Calculations on HfO2 in the polar orthorhombic Pca2_1 structure with Gd replacing 6.25% and Ti replacing 3.12% of the cations, charge-balanced by vacancies on 1.56% of the O sites (stress-free, one SQS (Hf29Gd2TiO63), homogeneous switching, polar layers become spacers and spacers become polar) with HSE06 on r2SCAN+rVV10 geometries (remark: not checked against measurements; may be too low, as this method's own top may lie elsewhere; another path to the same state is lower) yield a polarization switching barrier of 44.2 meV per formula unit.
Calculations on polar orthorhombic (Pca21) ZrO2 with Lu on 12.5% of the cation sites and compensating vacancies on 3.12% of the O sites (stress-free, one quasi-random Zr28Lu4O62 cell, lowest unconstrained path found for polarization reversal in 32 formula units) with HSE06 on r2SCAN+rVV10 geometries (remark: not checked against measurements) yield a polarization switching barrier of 6.0 meV per formula unit.
With HSE06 on r2SCAN+rVV10 geometries, we obtain for polar orthorhombic (Pca21) ZrO2 with Sc on 6.25% of the cation sites and compensating vacancies on 1.56% of the O sites (film orientation (001), -2% biaxial strain, single quasi-random Zr30Sc2O63 supercell, lowest unconstrained path located for switching 32 formula units) (remark: not checked against measurements; the path passes a structure below both polar states) a polarization switching barrier of 28.8 meV per formula unit.
With HSE06 on r2SCAN+rVV10 geometries, we obtain for polar orthorhombic (Pca21) ZrO2 with Y on 6.25% of the cation sites and compensating vacancies on 1.56% of the O sites ((111) film at -2% biaxial strain, one quasi-random Zr30Y2O63 cell, uniform polarization reversal with oxygen crossing the cation planes, through Pbcm) (remark: not checked against measurements) a polarization switching barrier of 152.6 meV per formula unit.
Calculations on polar orthorhombic (Pca21) HfO2 with Mn on 6.25% of the cation sites and compensating vacancies on 3.12% of the O sites (stress-free, one quasi-random Hf30Mn2O62 cell, uniform polarization reversal through the tetragonal structure) with r²SCAN (remark: not checked against measurements) yield a polarization switching barrier of 60.0 meV per formula unit, an energy difference between the reversed and initial states at fixed dopant positions of 22.9 meV per formula unit and a P_s = ΔP/2 along the c axis of 44.8 μC/cm2.
Calculations on polar orthorhombic (Pca21) ZrO2 with Ti on 3.12% of the cation sites (stress-free, one quasi-random Zr31TiO64 cell, uniform polarization reversal with the polar and spacer layers swapping roles) with r²SCAN (remark: not checked against measurements; another path to the same state is lower) yield a polarization switching barrier of 67.7 meV per formula unit.
Calculations on wurtzite-structure GaN ((0001) epitaxial film, biaxial strain of +3%, spatially uniform P reversal passing through hexagonal BN-like layers) with HSE06 on r2SCAN+rVV10 geometries (remark: not checked against measurements) yield a polarization switching barrier of 448.9 meV per formula unit.
With LDA, we obtain for polar orthorhombic (Pca21) HfO2 with Ti on 6.25% of the cation sites ((111) film at 0% biaxial strain, one quasi-random Hf30Ti2O64 cell, uniform polarization reversal with the polar and spacer layers swapping roles) (remark: not checked against measurements) a polarization switching barrier of 101.4 meV per formula unit, an energy difference between the reversed and initial states at fixed dopant positions of 0.0 meV per formula unit and a P_s = ΔP/2 along the c axis of 57.6 μC/cm2.
Calculations on wurtzite-structure ZnO (stress-free, lowest unconstrained path found for polarization reversal in 48 formula units) with HSE06 on r2SCAN+rVV10 geometries (remark: not checked against measurements) yield a polarization switching barrier of 55.7 meV per formula unit.
Calculations on the polar Pca2₁ phase of Hf0.5Zr0.5O2 doped with N on 3.12% of anion sites and compensated by vacancies on 1.56% of O sites (zero pressure, single Hf16Zr16O61N2 SQS realization, lowest switching path found with all atoms free to move independently, 32 f.u.) with HSE06 on r2SCAN+rVV10 geometries (remark: not checked against measurements) yield a polarization switching barrier of 44.2 meV per formula unit.
With r²SCAN, we obtain for polar orthorhombic (Pca21) ZrO2 with Ca on 3.12% of the cation sites and compensating vacancies on 1.56% of the O sites (0% biaxially strained (001) film, disorder represented by a single Zr31CaO63 SQS, concerted polarization flip along the tetragonal pathway) (remark: not checked against measurements) a polarization switching barrier of 32.0 meV per formula unit, an energy difference between the reversed and initial states at fixed dopant positions of 13.4 meV per formula unit and a P_s = ΔP/2 along the c axis of 46.8 μC/cm2.
With HSE06 on r2SCAN+rVV10 geometries, we obtain for polar orthorhombic (Pca21) Hf0.5Zr0.5O2 with Sc on 6.25% of the cation sites and compensating vacancies on 1.56% of the O sites ((001) film at 0% biaxial strain, one quasi-random Hf15Zr15Sc2O63 cell, uniform polarization reversal through the tetragonal structure) (remark: not checked against measurements) a polarization switching barrier of 47.3 meV per formula unit.
Calculations on o-HfO2 (Pca2₁, polar) with 1.56% of O sites vacant and uncompensated ((111) film at 0% biaxial strain, Hf32O63 cell, lowest unconstrained path found for polarization reversal in 32 formula units) with LDA (remark: not checked against measurements; a path that begins at a vacancy wasn't tried) yield a polarization switching barrier of 55.2 meV per formula unit.
Calculations on Hf0.5Zr0.5O2 in the polar orthorhombic Pca2_1 structure with La replacing 6.25% and Ge replacing 3.12% of the cations, charge-balanced by vacancies on 1.56% of the O sites (cell relaxed to zero stress, single Zr15Hf14La2GeO63 SQS, all units switched together through Pbcm, oxygen penetrating the cation planes) with r2SCAN+rVV10 (remark: not checked against measurements) yield a polarization switching barrier of 138.4 meV per formula unit, an energy difference between the reversed and initial states at fixed dopant positions of 32.2 meV per formula unit and a P_s = ΔP/2 along the c axis of 69.5 μC/cm2.
With r2SCAN+rVV10, we obtain for B-doped wurtzite GaN with B on 8.33% of cation sites ((0001) film, +3% biaxial strain, Ga44B4N48 SQS cell, homogeneous polarization switching via the h-BN-like structure) (remark: not checked against measurements) a polarization switching barrier of 384.6 meV per formula unit and an energy difference between the reversed and initial states at fixed dopant positions of 0.0 meV per formula unit.
Calculations on polar orthorhombic (Pca21) ZrO2 ((001) film biaxially strained by 0%, P reversal in 32 f.u., lowest path found, path unconstrained) with HSE06 on r2SCAN+rVV10 geometries (remark: not checked against measurements) yield a polarization switching barrier of 37.9 meV per formula unit.